{"formula": "Immm LiC(011)/C2/c BiVO4(010)", "xc": "r2SCAN+rVV10 with HSE06 band edges", "valence offset (film less substrate) [eV]": 0.426, "conduction offset (film less substrate) [eV]": 1.93}
{"formula": "Pnnm InS(100)/P2_1/m In6S7(101), coincidence cell 2", "xc": "r2SCAN+rVV10 with HSE06 band edges", "valence offset (film less substrate) [eV]": -1.63, "conduction offset (film less substrate) [eV]": -0.449}
{"formula": "Pnnm RuAs2(001)/I-42d ZnCN2(110)", "xc": "r2SCAN+rVV10 with HSE06 band edges", "valence offset (film less substrate) [eV]": 1.64, "conduction offset (film less substrate) [eV]": -2.28}
{"formula": "Fm-3m Mg2Ge(110)/Pa-3 MgSe2(100)", "xc": "r2SCAN+rVV10 with HSE06 band edges", "valence offset (film less substrate) [eV]": 1.91, "conduction offset (film less substrate) [eV]": -0.332}
{"formula": "P6_3mc CdSe(0001)A/P6_3/mmc WSe2(0001)", "xc": "r2SCAN+rVV10 with HSE06 band edges", "valence offset (film less substrate) [eV]": -0.319, "conduction offset (film less substrate) [eV]": -0.278}
{"formula": "I-42d ZnSnAs2(100) on C2/m Ga2O3(100)", "xc": "r2SCAN+rVV10 with HSE06 band edges", "valence offset (film less substrate) [eV]": 3.36, "conduction offset (film less substrate) [eV]": -0.168}
{"formula": "I-42m Cu2WS4(001)/F-43m ZnSe(110), coincidence cell 2", "xc": "r2SCAN+rVV10 with HSE06 band edges", "valence offset (film less substrate) [eV]": -0.463, "conduction offset (film less substrate) [eV]": -0.503}
{"formula": "R-3c Al2O3(0001)/R3m MoS2(0001)", "xc": "r2SCAN+rVV10 with HSE06 band edges", "valence offset (film less substrate) [eV]": -1.64, "conduction offset (film less substrate) [eV]": 5.14}
{"formula": "R-3m Ca2AsI(0001)/F-43m InP(111)A, coincidence cell 3", "xc": "r2SCAN+rVV10 with HSE06 band edges", "valence offset (film less substrate) [eV]": 0.984, "conduction offset (film less substrate) [eV]": 1.71}
{"formula": "P-4m2 InGaSb2(100) [zincblende (110)] on I4/mmm Na2HgO2(001)", "xc": "r2SCAN+rVV10 with HSE06 band edges", "valence offset (film less substrate) [eV]": 0.482, "conduction offset (film less substrate) [eV]": -2.20}
{"formula": "P4/nmm WO3(001) on Fm-3m Na2O(110)", "xc": "r2SCAN+rVV10 with HSE06 band edges", "valence offset (film less substrate) [eV]": -1.89, "conduction offset (film less substrate) [eV]": -3.82}
{"formula": "Immm Rb2PtS2(001)/Cmcm La3TaO7(001)", "xc": "r2SCAN+rVV10 with HSE06 band edges", "valence offset (film less substrate) [eV]": 2.00, "conduction offset (film less substrate) [eV]": -0.523}
{"formula": "Pm-3m KZnF3(110)/F-43m InP(110)", "xc": "r2SCAN+rVV10 with HSE06 band edges", "valence offset (film less substrate) [eV]": -3.23, "conduction offset (film less substrate) [eV]": 1.76}
{"formula": "Fm-3m MgS(100) on I-42d SiO2(001), fit 2", "xc": "r2SCAN+rVV10 with HSE06 band edges", "valence offset (film less substrate) [eV]": 3.04, "conduction offset (film less substrate) [eV]": -0.957}
{"formula": "I4/mmm Sr3Ti2O7(001)/F-43m ZnS(110), coincidence cell 2", "xc": "r2SCAN+rVV10 with HSE06 band edges", "valence offset (film less substrate) [eV]": 0.0884, "conduction offset (film less substrate) [eV]": 0.137}
{"formula": "P21/c La2SiO5(10-1) on I4/mmm Cs2HgO2(110)", "xc": "r2SCAN+rVV10 with HSE06 band edges", "valence offset (film less substrate) [eV]": -0.965, "conduction offset (film less substrate) [eV]": 1.87}